First-principles data

| compound | space group | system | functional | result |
|---|---|---|---|---|
| Ge7C | Amm2 | +1.6% biaxial strain in the (001) plane, other dimensions held | SOGGA | density of states within about 0.2 eV of the Fermi level 0.146 states/eV per atom; energy relative to the unstrained cell 5.368 meV/atom; mean in-plane stress, positive in tension 2.753 GPa |
| PbH2CdO2Cl2 | No. 156 | - | mBEEF | formation energy -1.21 eV per atom |